Calculated properties

InFeRuNb in #216 / vdW-DF3-opt2 / lowest optical phonon at the zone centre (negative if imaginary) 169.7 cm⁻¹
Ti2HfN in #65 / PBEsol+SOC / density of states within about 0.2 eV of the Fermi level 0.433 states/eV per atom
niobium(IV) sulfide (NbS2) in #205 / LDA (remark: doubtful: it includes the strain energy of another functional's geometry) / energy relative to the R3m structure 399.5 meV/atom
FePtNi2 in P4/mmm / PBEsol / elastic constant C13 185.8 GPa / elastic constant C33 322.0 GPa / elastic constant C44 143.8 GPa / largest spin moment on one atom 2.964 μB / magnetocrystalline anisotropy (positive for an easy axis) -0.129 meV/atom / magnetocrystalline anisotropy per volume (positive for an easy axis) -1.735 MJ/m³
GaZnTiZr in #119, -2.4% isotropic strain within the (001) plane / PET-OMat-S (machine-learned potential) / energy relative to the unstrained cell 7.095 meV/atom / mean in-plane stress, positive in tension -2.737 GPa
K5Br4I in C2/m / SCAN (remark: doubtful: it includes the strain energy of another functional's geometry) / formation energy -2.0 eV per atom
C15 Co2Ta / r2SCAN / density of states within about 0.2 eV of the Fermi level 0.787 states/eV per atom / spin polarisation near the Fermi level 23.59 % / shear modulus (Hill average) 100.9 GPa / Young's modulus (Hill average) 264.0 GPa / elastic constant C11 331.7 GPa / elastic constant C12 178.1 GPa
bismuth selenide bromide (BiSeBr) in #11 / rev-vdW-DF2 / formation energy -0.7 eV per atom
ordered Ge0.6Sn0.4Se0.2Te0.8 in #44, (001)-plane biaxial strain: +3%, cell clamped out of plane / SevenNet-l3i5 (machine-learned potential) / energy relative to the unstrained cell 16.41 meV/atom / mean in-plane stress, positive in tension 2.780 GPa
VZr2N3 in #71 / r2SCAN / net magnetic moment 0.3 μB per atom
LiAgAlInS4 in I-4 / MGGAC / hole mass (harmonic mean over directions) 1.742 m_e
ZnCu2SiSSe3 in #9 / PBEsol / formation energy -0.4 eV per atom
ordered Sn0.5Ge0.5S0.5Te0.5 in #6, uniaxial strain ε = -3% along [010] / r²SCAN0 / theoretical smallest direct gap 1.896 eV
Ag2Cu3Pt2 in #160 / PET-OMAD-S (machine-learned potential) / volume 14 Å³ per atom
Pb2Ag2La in #139 / SCAN+rVV10 / density of states within about 0.2 eV of the Fermi level 0.251 states/eV per atom
Be4CsAs3 in #123, keeping the CsBe4P3 lattice / r2SCAN / mean distance to the nearest neighbour 2.395 Å / mean distance from the As site to its first shell of neighbours 2.280 Å